Calculated properties

We ran r²SCAN on an O atom (bonded to 3 In and 1 Ga; 3.19 Å from the defect) at interstitial H (charge -1; as a hydroxyl; nearest metals In at 2.5 Å, Zn at 2.6 Å, In at 2.8 Å, Zn at 2.8 Å and Zn at 2.8 Å) in amorphous InGaZnO4 of low density (4.75 g/cm³) (remark: not checked against measurements; a learned potential made the glass; metals trap two of the electrons, and in HSE06 such forms are almost never as stable as charge +1; includes a lasting rearrangement of the glass; without the cell's charged background, about 0.2 eV higher per unit of positive charge; with the core hole its sign may differ) and found that its ΔE_B(O 1s, initial state) with respect to the pristine-film O average is -0.16 eV and its O 1s BE shift (initial state only, same atom, defective minus pristine) is 0.14 eV.